First-principles data

We ran vdW-DF2 on tetragonal Sr<sub>2</sub>Sc<sub>2</sub>O<sub>5</sub> (P4/mmm) (-3% uniaxial strain along [100]) and found that its average electron effective mass is 0.77 m_e. When MnFe3Ni8 (Fmmm) is calculated with hybrid DFT (HSE06), the density of states N(E) averaged over approximately E<sub>F</sub> ± 0.4 eV is 0.261 states/eV per atom, the spin polarization near E<sub>F</sub> is -17.92 % and the maximum local spin moment is 3.829 Bohr magnetons.